Compound, Symmetry, System, Functional, Remark, Result
NaBiTi2O6 (bismuth sodium titanate), R3, "biaxially strained by +2.4% in the (0001) plane, cell otherwise fixed", r2SCAN meta-GGA, doubtful, reciprocal of the direction-averaged inverse hole effective mass 6.852 m_e
SrZrO3 (SZO), R-3c, -, v2-sregTM, -, computed energy band gap 3.87 eV
Mo2GaC MAX phase, -, -, DFT (PBEsol), -, mean atomic volume 13.0 A^3/atom
CaTe2O5, C2/c, -, OFR2, doubtful: it includes the strain energy of another functional's geometry, enthalpy of formation -1.63 eV atom⁻¹
GeSe (germanium monoselenide), P63/mmc, (10-10) in-plane biaxial strain of -2.4%, MACE-MPA-0 (machine-learned potential), -, strain-induced change in total energy 9.720 meV atom⁻¹; mean in-plane stress σ∥ (positive = tensile) -2.824 GPa
Rb2Ag2ZrSe4, C222, at 4 GPa, DFT (PBEsol), -, reciprocal of the direction-averaged inverse hole effective mass 0.740 m_e; median of the optical transition energies 4.677 eV
ordered Ni2Si0.5Ge0.5, Pmn21, -, PET-OMat-S (machine-learned potential), -, mean atomic volume 11.4 A^3/atom
Sn3Br4I2, P-3m1, +1% biaxial strain in the (0001) plane, r²SCAN+rVV10, -, mean atomic volume 36.5 A^3/atom
CoNi3Ge2, P4mm, (001) in-plane biaxial strain of +1.6%, r2SCAN meta-GGA, -, R at 589 nm 56.37 %; refractive index at a wavelength of 589 nm 3.340; optical constant k at λ = 589 nm 3.433; refractive index at a wavelength of 193 nm 1.379; optical constant k at λ = 193 nm 2.048
CaPtInSn, Cmc21, at 2 GPa, r2SCAN meta-GGA, -, mean atomic volume 22.1 A^3/atom
PdAuAg2Sn6, P2, [100] axis strained uniaxially by -1.6%, r2SCAN meta-GGA, -, first-shell Sn bond distance (max.) 3.462 Å; ⟨ε⊥⟩ 0.676 %
Au4In3Sb, P2/c, -, r2SCAN meta-GGA, "doubtful: the cells may differ in a second way, such as a distortion that only some of them made, so their differences needn't come from the stated change", total-energy difference E − E(ordered I4/mmm) -18.21 meV atom⁻¹
YOF, R-3m, on the lattice of BiOF, GW (G0W0 from PBE), -, computed energy band gap 6.00 eV
CdSiO3 (cadmium metasilicate), Pmma, -, SOGGA, -, electron band mass 0.36 m_e
Pd3Al7, Im-3m, -, SevenNet-l3i5 (machine-learned potential), without LO-TO splitting, top zone-centre optical mode 385 cm^-1
WNbV2C3, R3m, -, DFT (PBEsol), -, "near-Fermi-level density of states (DOS, window half-width ≈ 0.2 eV) 0.531 states/eV per atom"
RhPtCuAl3, Pmm2, -, WC, -, "near-Fermi-level density of states (DOS, window half-width ≈ 0.2 eV) 0.519 states/eV per atom"
CrNi3Al2, Cmmm, -, DFT (PBEsol), -, mean atomic volume 11.7 A^3/atom
Sn4S2SeTe, R3m, -, PET-OMat-S (machine-learned potential), -, modulus of rigidity (Hill average) 8.93 GPa; Young's modulus (Voigt–Reuss–Hill average) 24.53 GPa; C11 68.63 GPa; C12 23.31 GPa; C13 26.45 GPa; C33 29.65 GPa
Nb2CoIrNi8, P-4m2, [100] axis strained uniaxially by +0.8%, r2SCAN meta-GGA, -, net spin moment 0.34 μB per atom
Au6InSn2, C2/m, -, rMS-RPBEl, -, mean atomic volume 20.0 A^3/atom
CuInSn2O6, R3, -, MACE-MPA-0 (machine-learned potential), -, "C44 34.38 GPa; Poisson's ratio (Voigt–Reuss–Hill average) 0.321; speed of sound (longitudinal, polycrystalline) 5.120 km s⁻¹; S-wave velocity of the polycrystalline material 2.627 km s⁻¹; elastic-constant Debye temperature TD 374.6 K"
LaYO3, Imma, -2% biaxial strain in the (100) plane, DFT (PBEsol), -, computed lowest direct band-gap energy E_dir 4.004 eV
PtPd2NiGe4, Pm, [001] axis strained uniaxially by +3%, MS2, -, computed energy band gap 0.00 eV